Computed values

1. atomic O adsorbed on Rh(111) precovered with 4.0 C per nm², 1.01 nm² cell: optB88-vdW//rev-vdW-DF2 (remark: the same calculation in rev-vdW-DF2 missed its lab check on clean surfaces) formation energy w.r.t. H₂O(g) + H₂(g) 0.49 eV, adsorption energy difference from the bare surface (positive if weaker) 0.33 eV
2. HfSi(210) surface reaction SiHCl* → SiCl* + H* (Si-terminated slab, cell edges b < c < a): r2SCAN+rVV10//rev-vdW-DF2 (remark: not checked against measurements) Δ_rE for separately adsorbed species 0.30 eV